DFT results

Compound & Symmetry & measured & Functional & Result \\
\hline
rhombohedral KBe$_{2}$BO$_{3}$F$_{2}$ & R32, rhombohedral & - & r²SCAN & F 2p electron count per atom (filled states) 5.7; centre of gravity of the occupied F 2p states with respect to the top of the valence band -1.74 eV \\
monoclinic cesium silver protactinium selenide CsAgPaSe$_{4}$ & P2$_{1}$/m, monoclinic & - & r2SCAN+rVV10 & shortest Ag–Se distance 2.51 Å; shortest Pa–Se distance 2.72 Å; shortest Cs–Se distance 3.48 Å \\
CoAs2 & P21/c & density = 7.477 g/cm³ (Co-safflorite, monoclinic, 299 K, X-ray cell volume) & r²SCAN & formation energy relative to the convex hull 0.0 meV atom⁻¹; E$_{coh}$ 3.77 eV per atom; mass density 7.54 g/cm³ \\
tetragonal yttrium bismuth selenide Y$_{5}$Bi$_{4}$Se & I4/m, tetragonal & - & r2SCAN+rVV10 & plasma energy 3.05 eV; Fermi-surface rms average of v$_{F}$ 6.85 ×10⁵ m/s; figure of merit ρ$_{0λ}$ 36.6 ×10⁻¹⁶ Ω m²; min. plasma freq. 3.00 eV; ħω_p (max) 3.14 eV; product of resistivity and electron mean free path along the most favourable axis 34.4 ×10⁻¹⁶ Ω m² \\
tetragonal intermetallic Cr$_{3}$FeRh$_{4}$ & I4/mmm, tetragonal & - & r²SCAN & maximum spin moment within an atomic sphere 3.21 μ_B \\
tetragonal intermetallic MoPd$_{3}$ & I4/mmm, tetragonal & - & r²SCAN & molybdenum 4d density of states at the Fermi energy per eV per molybdenum atom 1.64; palladium 4d density of states at the Fermi energy per eV per palladium atom 0.25 \\
tetragonal intermetallic LaV$_{2}$Ir$_{2}$ & I4/mmm, tetragonal & - & r²SCAN & ρλ along the worst axis 42.0 ×10⁻¹⁶ Ω m² \\
tetragonal intermetallic HfZnIn$_{2}$ & P4/mmm, tetragonal & - & r²SCAN & shear modulus G 53.4 GPa; Young modulus 135 GPa; Poisson ratio 0.27; mass density 9.98 g/cm³; hydrostatic bulk modulus 96.1 GPa; universal elastic anisotropy index 0.01 \\
tetragonal intermetallic La$_{2}$PtGa$_{10}$ & I4/mmm, tetragonal & - & r²SCAN & average volume of lanthanum atoms by Bader partitioning 23.2 Å3; average volume of platinum atoms by Bader partitioning 23.2 Å3; average volume of gallium atoms by Bader partitioning 18.5 Å3 \\
cubic GeP$_{2}$ & Pa-3, cubic & - & r²SCAN & bare intraband plasma frequency ħω_p 4.69 eV; opaque-surface solar absorptance α$_{sol}$ 48 %; T$_{vis}$ of a 10 nm film 22 %; average interband ε₂ between 800 and 2500 nm 19 \\
monoclinic strontium cobalt scandium oxide Sr$_{2}$CoScO$_{5}$ & P2$_{1}$, monoclinic & - & HSE06 & calculated electronic band gap 3.43 eV \\
tetragonal scandium palladium arsenide ScPd$_{6}$As & P4/mmm, tetragonal & - & r²SCAN & color coordinate L* 81; CIELAB a* (+ red, − green) -1; b* -1; CIELAB chroma 2 \\